Calculated properties

periclase (magnesium oxide), defect pair of a magnesium vacancy and hydrogen in an interstitial position, charge -1, atom: Mg with 6 O at 1.99 to 2.11 Å, 4.2 Å from the defect by HSE06 ΔSCF on r2SCAN geometries (remark: such values missed their lab check, which had only other elements; the frozen core may make Mg's shifts 10 to 20% too large) → Mg 2p XPS chemical shift relative to the defect-free host -0.67 eV